First-principles data

- reconstructed bare monoclinic HfO2(001) with O then replaced by S at 0.9 per nm², recoil ejection of HfS from the surface, outward-normal kick to the whole HfS group incl. shared ligands, 5 Hf-O and 2 S-Hf bonds to the surface, Hf 0.88 Å below the highest atom, 1.06 nm² cell, 0 K, one trajectory, 21.61 eV recoil, departing fragment = kicked atoms plus ligands that stayed on them, minus any that broke away: r2SCAN molecular dynamics largest surface-ward force on the departing fragment 8.15 eV/Å, elevation gain of the outgoing fragment where the pull-back force peaks 2.89 Å
- monoclinic ZrO2(-111), initially bare, with O replaced by 2 F at 3.0 per nm², recoil ejection of Zr from the surface, kick along the outward normal to the Zr atom, which has 4 Zr-O and 3 Zr-F bonds to the surface and lies 1.76 Å below the highest atom, 1.33 nm² cell at 0 K, one trajectory after a recoil of 20.15 eV, the departing fragment being the kicked atoms with any ligands that hung on them, less any that have broken away: r2SCAN molecular dynamics largest surface-ward force on the departing fragment 8.66 eV/Å, elevation gain of the outgoing fragment where the pull-back force peaks 2.21 Å
- β-Si3N4(0001) with 6.0 NH2 and 6.0 NH per nm², then modified (added HF: 1.3 per nm²), recoil ejection of H from the surface, kick along the outward normal to the H atom and not to its ligands, which has 1 H-F bond to the surface or its ligands and lies 1.54 Å below the highest atom, 1.50 nm² cell at 0 K, one trajectory after a recoil of 7.174 eV, the departing fragment being the kicked atoms with any ligands that hung on them, less any that have broken away: r2SCAN molecular dynamics largest surface-ward force on the departing fragment 0.55 eV/Å, elevation gain of the outgoing fragment where the pull-back force peaks 0.38 Å
- HF/Si(100) at a coverage of 6.8 HF per nm² (starting from the clean p(2×2) buckled-dimer surface), recoil ejection of F from the surface, kick along the outward normal to the F atom, which has 1 F-Si bond to the surface and is outermost, 1.18 nm² cell at 0 K, one trajectory after a recoil of 7.334 eV, the departing fragment being the kicked atoms with any ligands that hung on them, less any that have broken away: r2SCAN molecular dynamics largest surface-ward force on the departing fragment 4.47 eV/Å, elevation gain of the outgoing fragment where the pull-back force peaks 0.53 Å